| Formula | Symmetry | System | Method | Result |
|---|---|---|---|---|
| Mo4SrO12 | Im-3m, cubic | - | r²SCAN+U | unscreened plasma frequency 4.19 eV; v_F,rms 7.11 ×10⁵ m/s; product of electrical resistivity ρ and carrier mean free path λ 20.0 ×10⁻¹⁶ Ω m²; current spin polarisation P 18 % |
| MgAg2Zn | I-4m2 | - | r2SCAN meta-GGA | bare intraband plasma frequency ħω_p 7.37 eV; smallest principal Drude plasma energy ħω_p 5.88 eV; energy of the lowest plasmon mode 8.70 eV; negative of the ratio of the real to the imaginary part of the permittivity at 633 nm 1.2; total solar absorptance of an opaque surface 21 %; light transmittance τ_v of a 10 nm layer 23 % |
| V2HfLi3S6 | C2/m, monoclinic | - | r2SCAN meta-GGA | effective mass of electrons 26.00 mₑ |
| Np3BaCs4O12 | Im-3m, cubic | - | r²SCAN+U | volume 17.9 Å³ per atom |
| Sn5Ru3Sc2 | I-43m, cubic | 119Sn Mössbauer parameters | r2SCAN meta-GGA | average Mössbauer isomer shift (IS) referenced to CaSnO3 or SnO2 1.85 mm/s |
| Ga6Ca2Sr | P6/mmm, hexagonal | - | r2SCAN meta-GGA | bare intraband plasma frequency ħω_p 3.91 eV; smallest principal Drude plasma energy ħω_p 3.29 eV; energy of the lowest plasmon mode 12.29 eV; total solar absorptance of an opaque surface 52 %; light transmittance τ_v of a 10 nm layer 35 %; spectral extent of optical hyperbolicity 0.00 eV |
| ZnFeTa | R-3m, rhombohedral | - | r2SCAN meta-GGA | volume 13.9 Å³ per atom |
| RhSc2K3O6 | C2/m, monoclinic | - | HSE06 hybrid DFT | calculated energy band gap 3.94 eV |